We ran transition-state theory on RPBE with r2SCAN+rVV10's prefactor on a Ti monomer on Cu(110) (remark: the same calculation in r2SCAN+rVV10 missed its lab check on barriers; the adatom is metastable, as it's lower once it enters or rearranges the surface; the prefactor is assumed, and may be tenfold off) and found that its surface exchange rate per path for the adatom at 25 °C is 9.5e+10 s⁻¹. When a single Ru adatom on W(110) with Sn in a quarter of its top layer is calculated with transition-state theory on RPBE with r2SCAN+rVV10's prefactor (remark: not checked against measurements; the added element's arrangement is assumed; the prefactor is assumed, and may be tenfold off), the surface exchange rate per path for the adatom at 25 °C is 2.7e-14 s⁻¹, the surface exchange rate per path for the adatom at 100 °C is 4e-09 s⁻¹, the surface exchange rate per path for the adatom at 250 °C is 0.0031 s⁻¹ and the surface exchange rate per path for the adatom at 400 °C is 5.6 s⁻¹. When a single Ru adatom on the Mo(110) surface whose outermost layer is one-quarter Mg is calculated with transition-state theory on PBEsol with r2SCAN+rVV10's prefactor (remark: not checked against measurements; the added element's arrangement is assumed; the prefactor is assumed, and may be tenfold off), the surface exchange rate per path for the adatom at 25 °C is 4.7e-17 s⁻¹, the surface exchange rate per path for the adatom at 100 °C is 2.8e-11 s⁻¹, the surface exchange rate per path for the adatom at 250 °C is 0.00010 s⁻¹ and the surface exchange rate per path for the adatom at 400 °C is 0.46 s⁻¹. We ran transition-state theory on PBEsol on a Mo monomer on Al(100) (remark: the same calculation in r2SCAN+rVV10 missed its lab check on barriers; the adatom is metastable, as it's lower once it enters or rearranges the surface; functionals disagree on its spin; the prefactor is assumed, and may be tenfold off) and found that its surface exchange rate per path for the adatom at 25 °C is 1.4e+11 s⁻¹ and its surface exchange rate per path for the adatom at 100 °C is 3.8e+11 s⁻¹. When a single Cu adatom on one layer of pseudomorphic Cu on Ta(110) is calculated with transition-state theory on PBEsol (remark: not checked against measurements; the adatom is metastable, as it's lower once it enters or rearranges the surface; the adatom is partly embedded, or the surface buckles under it; the added element's arrangement is assumed; the prefactor is assumed, and may be tenfold off; only a scale, as the barrier is under 3 kT), the surface exchange rate per path for the adatom at 25 °C is 3.9e+11 s⁻¹, the surface exchange rate per path for the adatom at 100 °C is 8.5e+11 s⁻¹, the surface exchange rate per path for the adatom at 250 °C is 2.3e+12 s⁻¹ and the surface exchange rate per path for the adatom at 400 °C is 4.1e+12 s⁻¹. When a single Ir adatom on Ir(111) with Ga in a quarter of its top layer is calculated with transition-state theory on PBEsol with r2SCAN+rVV10's prefactor (remark: not checked against measurements; the added element's arrangement is assumed; the prefactor is assumed, and may be tenfold off), the surface exchange rate per path for the adatom at 25 °C is 40 s⁻¹, the surface exchange rate per path for the adatom at 100 °C is 6200 s⁻¹, the surface exchange rate per path for the adatom at 250 °C is 1.9e+06 s⁻¹ and the surface exchange rate per path for the adatom at 400 °C is 4.6e+07 s⁻¹. We ran transition-state theory on RPBE with PBEsol's prefactor on a single Co adatom on the Ru(0001) surface whose outermost layer is one-quarter Si (remark: not checked against measurements; the added element's arrangement is assumed; the prefactor is assumed, and may be tenfold off) and found that its surface exchange rate per path for the adatom at 25 °C is 81 s⁻¹, its surface exchange rate per path for the adatom at 100 °C is 12000 s⁻¹, its surface exchange rate per path for the adatom at 250 °C is 3.5e+06 s⁻¹ and its surface exchange rate per path for the adatom at 400 °C is 8.2e+07 s⁻¹.